{"formula": "1T-PtTe2", "case": "+2.25% shear deformation between [1-100] and [11-20]", "xc": "r2SCAN+SOC", "density of states N(E) averaged over approximately EF ± 0.2 eV [states/eV per atom]": 0.388, "average Fermi velocity [10⁵ m/s]": 4.864, "strain energy per atom [meV/atom]": 2.009, "shear stress τ [GPa]": 1.094}
{"formula": "Sc6Sn2C", "sg": "P-3m1, no. 164", "xc": "HSE", "density of states N(E) averaged over approximately EF ± 0.2 eV [states/eV per atom]": 0.974}
{"formula": "Ag2Ni3As", "sg": "R-3m, no. 166", "xc": "HSE", "density of states N(E) averaged over approximately EF ± 0.2 eV [states/eV per atom]": 0.433}
{"formula": "RhNi3Al4", "sg": "Im-3m, no. 229", "xc": "LAK", "density of states N(E) averaged over approximately EF ± 0.2 eV [states/eV per atom]": 0.570}
{"formula": "MgFePt2", "sg": "P4/mmm, no. 123", "case": "(001) in-plane biaxial strain of -0.5%", "xc": "DFT-LDA", "density of states N(E) averaged over approximately EF ± 0.2 eV [states/eV per atom]": 0.532, "average Fermi velocity [10⁵ m/s]": 4.970, "spin polarization P close to the Fermi level [%]": -40.60, "largest atomic spin magnetic moment [Bohr magnetons]": 2.939}
{"formula": "Sn2Si3C4Ge", "sg": "R3m", "case": "at 6 GPa", "xc": "optB88-vdW", "density of states N(E) averaged over approximately EF ± 0.2 eV [states/eV per atom]": 0.115}
{"formula": "LaSc4", "sg": "I4/mmm, no. 139", "xc": "GGA-PBEsol", "density of states N(E) averaged over approximately EF ± 0.2 eV [states/eV per atom]": 1.873}
{"formula": "CoMn8", "sg": "I4/mmm, no. 139", "case": "in the CoNi8 lattice", "xc": "HISS", "density of states N(E) averaged over approximately EF ± 0.2 eV [states/eV per atom]": 0.313, "spin polarization P close to the Fermi level [%]": -34.67, "largest atomic spin magnetic moment [Bohr magnetons]": 3.874}
{"formula": "Pt4SiP", "sg": "R-3m, no. 166", "xc": "GGA-PBEsol", "density of states N(E) averaged over approximately EF ± 0.2 eV [states/eV per atom]": 0.790, "free-carrier plasma energy averaged over all directions [eV]": 5.589, "in-plane Drude plasma frequency [eV]": 5.572, "unscreened plasma frequency along c [eV]": 5.622, "⟨ρλ⟩ (orientational average) [10⁻¹⁶ Ω m²]": 8.096, "ρλ perpendicular to the c-axis [10⁻¹⁶ Ω m²]": 8.136}
{"formula": "SrLiCu2", "sg": "R-3m, no. 166", "xc": "WC", "remark": "doubtful", "density of states N(E) averaged over approximately EF ± 0.2 eV [states/eV per atom]": 0.365}
{"formula": "MgCuAl", "sg": "Imma, no. 74", "xc": "r2SCAN+SOC", "density of states N(E) averaged over approximately EF ± 0.2 eV [states/eV per atom]": 0.217}
{"formula": "Sr2Sc", "sg": "I4/mmm, no. 139", "xc": "HSE", "remark": "doubtful", "density of states N(E) averaged over approximately EF ± 0.2 eV [states/eV per atom]": 1.155}